HSE06 run on FeSnF4 (101) [#2], outermost layer SnF, subsurface F, from the bulk band edges finished: ionization energy = 5.0 eV
r2SCAN+rVV10 run on AgCuCdSiTe4 (103) [#82], outermost layer Ag, subsurface Te, from the bulk band edges finished: ionization energy = 4.9 eV